{"formula": "C16H8F8I4S2", "sg": "P-1", "xc": "r2SCAN+rVV10", "field gradient Vzz (S) [×10²¹ V/m²]": -21.8, "field gradient's asymmetry (S)": 0.70, "quadrupole coupling size (S) [MHz]": 36.6, "highest NQR line (S) [MHz]": 19.8}